third transition state in the aqueous cleavage of the Sn-O bond of Sn(OH)3-OGa(OH)2(H2O) (a cluster model of an oxide of In, Ga, Zn or Sn, such as IGZO or ITO) by H3PO4, 3 further explicit waters, etchant at 1 mol/L, a path on which the metal first binds the new group; at this point: Sn-O forms / ωB97M-V/SMD//B3LYP-D4 / Wiberg bond index of the Sn–O bond to the leaving group: 0.41 / intrinsic atomic orbital partial charge on the central tin atom: 1.98 e / IAO atomic charge on the departing O atom: -0.84 e / Sn-O WBO (bond being formed): 0.08
transition state in the aqueous cleavage of the Sn-O bond of Sn(OH)3-OIn(OH)2(H2O) (a cluster model of an oxide of In, Ga, Zn or Sn, such as IGZO or ITO) by OH⁻, 3 further explicit waters, etchant at 1 mol/L, hydrolysis; at this point: Sn-O breaks / ωB97M-V/SMD//B3LYP-D4 / Wiberg bond index of the Sn–O bond to the leaving group: 0.05 / intrinsic atomic orbital partial charge on the central tin atom: 1.93 e / IAO atomic charge on the departing O atom: -1.00 e